S2W (P6_3/mmc), under biaxial strain of +3% in the (0001) plane
functional: PBE+D3(BJ)
ΔE vs. the undeformed cell: 27.49 meV atom⁻¹
average in-plane stress (σxx + σyy)/2 (tensile > 0): 8.153 GPa

HfO6Sr2Ti (Amm2), under biaxial strain of +1.5% in the (001) plane
functional: PBEsol
remark: doubtful
orientationally averaged effective hole mass (harmonic average): 1.419 m_e

C2NbSi (P3m1)
functional: r2SCAN
incompressibility: 205 GPa

Cr4Mo3N8Zr (Cm), -3.6% [010] uniaxial strain
functional: PBEsol
d_max from Zr to its first coordination shell: 2.277 angstrom
mean transverse strain ε_trans: 0.901 %